DFT results

According to DFT-r2SCAN, BaCuAs [P63/mmc] has a calculated density of 6.08 g/cm³, a signed distance to the hull of all other phases (positive above) of -38 meV per atom, a cohesive energy of 3.84 eV atom⁻¹ and an electronic DOS g(E_F) of 0.06 per eV per atom.
According to DFT-r2SCAN, the (110) surface of Fe4CoAl [P4/mmm] has a surface energy σ of 2.25 J/m2.